Computed values

We ran ωB97M-V/SMD//B3LYP-D4 on H3PO4-assisted hydrolysis of the Si–N bond in the silicon nitride cluster model Si(OH)3-N(SiH3)2 in aqueous solution (1 M etchant, 3 more waters treated explicitly, associative channel) (remark: this method missed its lab check; ωB97M-V's Si-N barriers are far below those from measured etch rates) and found that its gas-phase electronic part of the Gibbs energy barrier at 25 °C is -16.0 kJ/mol, its continuum solvation part of the Gibbs energy barrier at 25 °C is 20.2 kJ/mol, its zero-point part of the Gibbs energy barrier at 25 °C is 12.5 kJ/mol, its thermal enthalpy part of the Gibbs energy barrier at 25 °C is -3.4 kJ/mol and its entropic (-TΔS) part of the Gibbs energy barrier at 25 °C is 63.4 kJ/mol.